Simulation summary

crystal & symmetry & system & functional & remark & result \\
\hline
ScRh$_3$ (311) & No. 221 & 4.7 Å film & r2SCAN & - & N(E) within ~0.2 eV of E$_F$ 1.561 states/eV per atom \\
Ca$_2$Ir$_2$GaAl (001) & No. 15 & 8.3 Å film & BLYP & doubtful: it includes the strain energy of another functional's geometry & surface energy σ 0.92 J/m^2 \\
Au$_3$Ag$_3$In$_2$ & No. 156 & neutral missing indium atom (VIn) (next to 3 Ag and 6 In), 32-atom cell & r2SCAN+SOC & - & N(E) within ~0.4 eV of E$_F$ 0.324 states/eV per atom \\
Cd$_2$Zn$_3$S$_3$Se$_2$ & No. 44 & - & r2SCAN+SOC & - & computed minimum direct band gap 1.540 eV \\
Ti$_2$WB$_2$ & No. 127 & - & PET-OMat-S (machine-learned potential) & - & elastic modulus C$_{44}$ 179.4 GPa; Poisson's ratio (Hill) 0.218; speed of sound (longitudinal, polycrystalline) 7.185 km/s; polycrystalline transverse sound velocity 4.312 km/s; elastic Debye temperature θ$_D$ 627.3 K \\
CsAcS$_2$ (11-20) & No. 166 & 8.9 Å film & HSE06 & - & surface energy σ 0.55 J/m^2 \\
Ni$_2$MoGe$_3$ & No. 26 & - & r2SCAN & - & lattice parameter a 3.520 Å; b-axis length 8.908 Å; cell length c 5.371 Å \\
Ca$_3$ZrPd$_4$ (110) & No. 123 & 4.8 Å film & PBEsol & - & work function 3.07 eV \\
Ba$_3$PbTi$_2$Nb$_2$O$_{12}$ & No. 107 & - & PBEsol & - & enthalpy of formation -2.94 eV atom⁻¹ \\
GaAlNAs & No. 17 & - & PBEsol & - & polycrystalline transverse sound velocity 3.072 km/s; elastic Debye temperature θ$_D$ 406.2 K \\
VOF (001) & No. 92 & 4.6 Å film & r2SCAN+D3(BJ)-ATM & - & IP 3.68 eV \\
W$_3$Cr$_2$N$_5$ & No. 187 & niobium incorporated on the tungsten sublattice (NbW) (site 2 of 2), 1 in 12 & LDA & - & N(E) within ~0.4 eV of E$_F$ 0.655 states/eV per atom \\
Nb6InS8 & P3 & - & PBEsol & - & elastic modulus C$_{33}$ 231.3 GPa; elastic modulus C$_{44}$ 72.75 GPa; Poisson's ratio (Hill) 0.251 \\
YbAu$_2$ (110) & No. 139 & 10.3 Å film & r2SCAN+D4 & doubtful & N(E) within ~0.2 eV of E$_F$ 0.273 states/eV per atom \\
LaMnIn$_5$ & No. 123 & - & rMS-RPBEl & - & N(E) within ~0.4 eV of E$_F$ 0.526 states/eV per atom; spin polarisation in the vicinity of the Fermi level -19.35 %; max. atomic spin moment m$_s$ 3.397 μB \\
Fe2CoPd3 & P4/mmm & - & EAM (force field) & - & bulk modulus B$_0$ 180 GPa \\